Calculated properties

With r²SCAN+rVV10, we obtain for a single Pb adatom on TiN(111), with a full layer of O in the places of the next N (remark: an idealized termination) a nearest-neighbor O distance at the saddle point of the minimum-barrier hop of 2.20 Å, a Δz from the clean surface's topmost atom, at the saddle point of the hop with the lowest activation energy of 1.77 Å, a QTAIM (Bader) charge at the saddle point of the lowest-barrier hop of 1.35 e and an absolute Hirshfeld spin moment of the adatom at the saddle point of the easiest hop of 0.00 μ_B. Calculations on a single O adatom on bare wurtzite ZnO(10-10) with r²SCAN+rVV10 yield a nearest-neighbor O distance at the saddle point of the minimum-barrier hop of 1.51 Å, a Δz from the clean surface's topmost atom, at the saddle point of the hop with the lowest activation energy of 0.53 Å, a QTAIM (Bader) charge at the saddle point of the lowest-barrier hop of -0.71 e and an absolute Hirshfeld spin moment of the adatom at the saddle point of the easiest hop of 0.00 μ_B.